According to r2SCAN+rVV10, a free-standing Hf0.5Zr0.5O2 slab (parent phase: polar orthorhombic Pca21, orientation: (100), cation layers: 6) (c as the polar axis, Hf layers alternating with Zr layers, each surface carrying 2 adsorbed NH3 per 26 Å²) (remark: not checked against measurements) has a surface stress σs parallel to the 5.04 Å side of the cell (+ tensile, − compressive) of -0.95 N/m, a surface stress f⊥ (perpendicular to the 5.04 Å cell edge, positive for tension) of -1.93 N/m and a shear surface stress along the 5.04 Å cell edge (absolute value) of 1.60 N/m.

At the r2SCAN+rVV10 level, an antipolar Pbca HfO2 (100) slab in vacuum (6 cation layers) (top and bottom surfaces each with 1 additional O bonded as peroxide per 26 Å² in-plane cell, indices in the 10.0 × 5.2 × 5.0 Å basis) (remark: not checked against measurements) shows a surface stress σs parallel to the 5.04 Å side of the cell (+ tensile, − compressive) of 3.84 N/m, a surface stress f⊥ (perpendicular to the 5.04 Å cell edge, positive for tension) of 3.68 N/m and a shear surface stress along the 5.04 Å cell edge (absolute value) of 0.01 N/m.